rev-vdW-DF2 run on the reaction C2H5* + O* → CH3CH* + OH* on Ru(10-15) (remark: this method missed its lab check) finished: ETS − EIS, with the reactants adsorbed separately as the initial state = 1.55 eV
DFT-PBEsol run on rutile TiO2 with 2 W for Ti and 1 Ti vacancy in 8 formula units, lowest arrangement found, stress-free, space group C2/m (remark: not checked against measurements) finished: lowest non-acoustic phonon frequency at the gamma point (23-atom cell, LO-TO splitting omitted) = 17 cm⁻¹, highest Γ-point optical phonon frequency (23-atom cell, without LO-TO splitting) = 939 cm⁻¹